Computed values

Crystal; System; Method; Remark; Result
pristine Al-terminated (100) surface of CsCl-type NiAl; (1×1) surface cell; LAK + Boltzmann transport; the same calculation in r2SCAN missed its lab check on pure metals; "diffuse scattering fraction 1 - p (0 for specular scattering) 0.026; excess resistivity × film thickness per surface, thick-film limit 0.30 μΩ cm nm; fraction of drift momentum lost in electron scattering, 1 - p, before relaxation (0 if specular) 0.018; thickness-normalized surface resistivity contribution, Δρ·t per surface, thick film, hypothetical perfectly diffuse surface 11.29 μΩ cm nm"
clean, atomically smooth (110) surface of body-centered cubic molybdenum; (1×1) surface cell; LAK + Boltzmann transport; the same calculation in r2SCAN missed its lab check; "diffuse scattering fraction 1 - p (0 for specular scattering) 0.089; excess resistivity × film thickness per surface, thick-film limit, mean over current directions 0.97 μΩ cm nm; Δρ·d per surface, thick-film limit, I ∥ [001] 1.28 μΩ cm nm; Δρ·d per surface, thick-film limit, I ∥ [1-10] 0.65 μΩ cm nm; fraction of drift momentum lost in electron scattering, 1 - p, before relaxation (0 if specular) 0.098; thickness-normalized surface resistivity contribution, Δρ·t per surface, thick film, hypothetical perfectly diffuse surface 10.89 μΩ cm nm"
O adatom on fcc Rh(100), one per surface cell; slab supercell with a 116 Å² surface area per side; PBEsol + Boltzmann transport; the same calculation in r2SCAN missed its lab check; "diffuse scattering fraction 1 - p (0 for specular scattering) 0.555; excess resistivity × film thickness per surface, thick-film limit 3.72 μΩ cm nm; cross section for diffuse scattering per defect 20.2 Å²; Δ(ρd) at 1 defect/nm², relative to the clean surface 1.35 μΩ cm nm"
bcc W(100) roughened by 0.25 monolayer of its own atoms on random lattice sites; 2 structures sampled and averaged, surface repeat unit of 161 Å²; r²SCAN + Boltzmann transport; "this method missed its lab check; the bare face reconstructs in this cell"; "diffuse scattering fraction 1 - p (0 for specular scattering) 0.829; excess resistivity × film thickness per surface, thick-film limit 16.11 μΩ cm nm"